Within GGA-PBEsol, the band of the Si-O stretch of OH bonded to Si (one mode per cell) at the reacting site after the step O-HfCl(OH)2* + H2O → O-Hf(OH)3* + HCl (earlier: HfCl4 binds at O-H and loses Cl as HCl, then H2O replaces the grafted group's Cl with OH, releasing HCl (twice)) on α-cristobalite SiO2(101) with a single-silanol density of 4.9 nm⁻² (1.6 nm² cell) (remark: not checked against measurements; the product may have lower forms) is found to have an absolute IR intensity A per cell (E-field perpendicular to the surface) of 40 km/mol.
the reaction N2O* → NO* + N* on Mo(110) precovered with 10.7 CO per nm² (1.12 nm² cell) was studied in harmonic transition-state theory on rev-vdW-DF2 (remark: this method missed its lab check on clean surfaces' barriers; an adsorbed state may be short-lived; the barrier may be too high, as the path starts above the reactants' lowest state), where its base-10 logarithm of the forward reaction rate constant in s⁻¹ at 200 °C equals 7.0, its base-10 logarithm of the forward reaction rate constant in s⁻¹ at 300 °C equals 8.2 and its base-10 logarithm of the forward reaction rate constant in s⁻¹ at 400 °C equals 9.0.
Within r²SCAN with half a core hole, an O atom (neighbours Ga at 1.82 Å (which has 4 O), Ga at 1.97 Å (4 O), In at 2.10 Å (5 O); 2.28 Å from the defect) at an O vacancy (charge +2; the missing O was bonded to 1 In and 2 Ga; nearest metals Ga at 2.2 Å, In at 2.3 Å, Ga at 2.7 Å, Ga at 2.9 Å and Ga at 3.3 Å) in amorphous oxide of In and Ga in the atomic ratio 1:5 (1 eV broadening, energy scale calibrated to ZnO's measured peak) (remark: not checked against measurements; a learned potential made the glass) is found to have a peak absorption cross section at the oxygen K edge (1st peak out of 2) of 1.08 Mb and a X-ray absorption cross-section σ at the 2nd of 2 O K-edge peaks of 1.08 Mb.
Cd on B's site in zinc-blende BP (space group F-43m) was studied in DD-RSH-CAM (remark: not converged with the cell's size; this method missed its lab check), where its (0/+1) level relative to the valence band maximum equals 0.31 eV, its (0/+1) level's depth below the conduction band minimum equals 1.65 eV, its (-1/0) level relative to the valence band maximum equals 0.81 eV and its (-1/0) level's depth below the conduction band minimum equals 1.15 eV.
Within LAK on r²SCAN geometries, an O atom (bonded to 2 In and 1 Zn; 3.08 Å from the defect) at an O vacancy (charge +2; the missing O was bonded to 1 In, 1 Ga and 1 Zn; nearest metals Ga at 2.2 Å, In at 2.5 Å, Zn at 2.6 Å, In at 3.1 Å and Ga at 3.5 Å) in amorphous multicomponent oxide with In, Ga and Zn cations in a mole ratio of 3:2:1 (remark: such values missed their lab check; a learned potential made the glass) is found to have a ¹⁷O quadrupolar coupling constant C_Q of 3.58 MHz.
Cu_Ga with added H near the a-HfO2/a-InGaZnO4 interface (3.1 Å into the amorphous InGaZnO4 from interface 1) was studied in HSE (remark: one site in one model; not checked against measurements), where its Eb (positive if bound) vs. interstitial H 5.8 Å into amorphous InGaZnO4, EF at the valence band maximum of amorphous InGaZnO4 equals 0.19 eV, its binding energy of H relative to interstitial H at 5.8 Å into the amorphous InGaZnO4, positive for bound, EF at the a-InGaZnO4 midgap equals 0.62 eV and its Eb (positive if bound) vs. interstitial H 5.8 Å into amorphous InGaZnO4, EF at the conduction band minimum of amorphous InGaZnO4 equals 0.62 eV.
The recoil ejection of H from the surface of HBr-modified Si(100) (1.7 HBr nm⁻² added to the bare p(2×2) buckled-dimer surface) (kick along the outward normal to the H atom, which has 1 H-Si bond to the surface and lies 0.64 Å below the highest atom, 1.18 nm² cell at 0 K) was studied in r²SCAN (remark: Bader's method divides the host's own bonds unreliably), where its mean Bader charge ⟨q_Si⟩ of its bonding partners before the recoil equals 0.74 e.
the gas-phase ion-pair formation e⁻ + ZrCl3(NMe2) → ZrCl3⁻ + NMe2⁺ (rearranged) + e⁻ was studied in B2GP-PLYP-D3(BJ)//ωB97X-D3(BJ) (remark: not checked against measurements; a ground state's spin is unsure; spin-contaminated), where its thermochemical threshold at 0 K equals 8.43 eV.
Within DD-PBE0 on r²SCAN geometries, an extra Ir atom in organosilicate glass (SiCOH) with one methyl group to each Si (charge 0, mean over cells) (remark: not checked against measurements; the glass is a bond-switching model; a saddle is unconfirmed) is found to have an activation barrier for moving 10 Å from the ground-state site of 2.28 eV.
Within PBEsol on HSE06 geometries, a defect pair of the O self-interstitial and Si replacing La in hexagonal lanthanum(III) oxide (space group P-3m1) (charge +2, spin 1/2, about Cs symmetry, nucleus: La with 7 O at 2.34 to 2.77 Å, 4.77 Å from the atom with the most spin) is found to have a local spin population from Voronoi analysis of 0.002 electrons.
Within r²SCAN+rVV10, 3.0 HCl/nm² adsorbed on hydroxylated monoclinic ZrO2(-111) with an initial bridging-OH coverage of 4.5 nm⁻² (1.33 nm² cell) (remark: a rebuilt layer, which a real surface needn't reach) is found to have a VBM of the upper half of the slab vs. vacuum of -7.49 eV and a vacuum-referenced CBM projected on the upper half of the slab of -3.21 eV.
a free-standing (0001) film of 7 cation layers cut from wurtzite (P63mc) AlN (2×2 cell, with 3 × (OH⁻ added on the positive face and H⁺ added on the negative face), doped with 1 Ga for Al per 33 Å² cell, dopants in the outermost cation layer at the polarization's positive face) was studied in PBEsol on r²SCAN+rVV10 geometries (remark: not checked against measurements), where its solution energy (taking up wurtzite GaN and giving off wurtzite AlN) equals 0.079 eV per Ga.
Within HSE, Sr replacing Ba in tetragonal barium titanium oxide (remark: the perfect host is probably unstable at 0 K) is found to have a r_min(Sr–O), charge state q = 0 of 2.68 Å and an off-centre displacement of the Sr atom at charge 0 of 0.09 Å.
An O atom (bonded to 2 In and 1 Zn; to 3 In and 1 Zn without the defect; 3.16 Å from the defect) at interstitial H (charge -1; as H on metal; nearest metals In at 1.8 Å, Zn at 1.9 Å, In at 2.8 Å, Zn at 2.9 Å and In at 2.9 Å) in amorphous In-Zn oxide (In:Zn = 5:1) was studied in LAK on r²SCAN geometries (remark: such values missed their lab check; a learned potential made the glass; usually not the lowest form at this charge), where its ¹⁷O quadrupolar coupling constant C_Q equals 3.26 MHz.
The reaction O-H* + InEt3 → O-InEt2* + C2H6 (first ligand exchange) on amorphous InGaZnO4 with a surface OH density of 6.9 nm⁻² (1.16 nm² cell) was studied in RPBE//r²SCAN+rVV10 (remark: not checked against measurements; one patch of a glass that a learned potential made), where its E_ads before reaction (negative = bound) equals 0.17 eV, its E(separated products) − E(separated reactants) equals -1.37 eV, its overall reaction energy at the most favourable site found (isolated reactants → isolated products) equals -1.39 eV, its ΔE (separated reactants → adsorbed products, before desorption) equals -1.00 eV and its ΔE_des (gaseous product) equals -0.37 eV.
*SiH3F → *SiH3 + *F on the Si/Ti-terminated Ti5Si3(0001) facet was studied in harmonic transition-state theory on optB88-vdW//rev-vdW-DF2 (remark: the same calculation in rev-vdW-DF2 missed its lab check on barriers; the program warned about an electronic state; it probably has a faster way to split), where its base-10 logarithm of the forward reaction rate constant in s⁻¹ at 200 °C equals 9.9, its base-10 logarithm of the forward reaction rate constant in s⁻¹ at 300 °C equals 10.5, its base-10 logarithm of the forward reaction rate constant in s⁻¹ at 400 °C equals 10.9, its log10 of the reverse reaction rate per site in s⁻¹ at unit coverages and 300 °C equals 0.8 and its log10 of the fraction of gas-phase collisions with the surface that lead to reaction at 300 °C equals 0.0.